Simulation summary

crystal	case	functional	remark	O 1s XPS binding energy shift (initial-state approximation) referenced to the mean of all O sites in the defect-free film [eV]	initial-state ΔBE(O 1s) vs. the same atom without the defect [eV]
a-InGaZnO4 obtained at a quenching rate of 3 K ps⁻¹	O atom (bonded to 1 In, 1 Ga and 1 Zn; 3.77 Å from the defect) at interstitial H (charge -1; as H on metal; nearest metals Zn at 1.6 Å, Ga at 2.0 Å, Zn at 2.2 Å, Zn at 2.8 Å and Ga at 2.9 Å)	DFT (r2SCAN)	not checked against measurements; a learned potential made the glass; usually not the lowest form at this charge; without the cell's charged background, about 0.2 eV higher per unit of positive charge; with the core hole its sign may differ	-0.38	0.01